crystal; symmetry; system; functional; ¹³C Fermi contact term a [MHz]; ¹³C anisotropic hyperfine parameter b (A∥ = a + 2b) [MHz]; spin-up minus spin-down electron count in the atom's Voronoi cell [electrons]; Np↑ − Np↓ in the atom's PAW sphere [electrons]
4H-silicon carbide; P6₃mc; pair made of a magnesium dopant on a silicon site and a native carbon interstitial, 4H polytype, charge +1, spin 1/2, on the quasi-cubic site of Si, about Cs symmetry, nucleus: C with 1 C at 1.52 Å and 3 Si at 1.91 to 1.95 Å, 1.52 Å from the atom with the most spin; HSE06 hybrid DFT; -3.12; 7.22; 0.065; 0.023